{"formula": "ZrTiNb2N4 (zirconium titanium niobium nitride)", "sg": "P3m1", "case": "(11-20)-oriented surface, 7.5 Å slab", "xc": "GGA-PBEsol", "specific surface energy [J/m²]": 2.83}
{"formula": "intermetallic Ba2Sr7", "sg": "P-3m1", "xc": "GGA-PBEsol", "formation enthalpy [eV/atom]": 0.00}
{"formula": "TaSn3S2Se6", "sg": "P2/m", "case": "nanosheet, number of layers: 1", "xc": "r2SCAN+D3(BJ)", "formation enthalpy [eV/atom]": -0.49}
{"formula": "Zr2Co2Au", "sg": "P4/mbm", "case": "neutral Co vacancy, 30-atom cell, from the pure elements", "xc": "HSE", "remark": "doubtful: it includes the strain energy of another functional's geometry", "formation energy E_f [eV]": -0.32}
{"formula": "AgSbS2", "sg": "Pnma", "case": "(100) surface, 15.4 Å film", "measured": "bulk AgSbS2 (phase not stated): band gap 1.72 eV", "xc": "HSE", "computed electronic band gap [eV]": 1.54}
{"formula": "YbPtGe (ytterbium platinum germanide)", "sg": "Pnma", "case": "(010)-oriented surface, 6.5 Å slab", "xc": "r2SCAN+D3(BJ)-ATM", "DOS near E_F (about ±0.2 eV) [states/eV per atom]": 2.075}
{"formula": "Ni2AuSn4", "sg": "R-3m", "case": "(10-11) surface, 3.6 Å film", "xc": "r²SCAN", "remark": "doubtful", "DOS near E_F (about ±0.2 eV) [states/eV per atom]": 0.752}
{"formula": "MnRhCoZn", "sg": "F-43m", "case": "(110) surface, 6.1 Å film", "xc": "PET-OMat-S (machine-learned potential)", "specific surface energy [J/m²]": 1.76}
{"formula": "In3N2As", "sg": "P3m1", "case": "C_N (site 1 of 2), 1 out of 8", "xc": "GGA-PBEsol", "DOS near E_F (about ±0.4 eV) [states/eV per atom]": 0.130}
{"formula": "intermetallic Nb13Au3", "sg": "Pmmm", "case": "neutral v_Au (site 1 of 2), supercell of 32 atoms", "xc": "SOGGA", "DOS near E_F (about ±0.4 eV) [states/eV per atom]": 1.106}
{"formula": "NaLiY2F8 (sodium lithium yttrium fluoride)", "sg": "Cmcm", "case": "neutral Li_i, supercell of 24 atoms", "xc": "GGA-PBEsol", "remark": "doubtful: two programs disagree under PBEsol", "cell spin magnetic moment [μB]": 1}
{"formula": "intermetallic Sr2ZnGa2", "sg": "C2/m", "case": "neutral v_Zn, supercell size: 30 atoms, reference: pure elements", "xc": "GGA-PBEsol", "formation energy E_f [eV]": 1.07}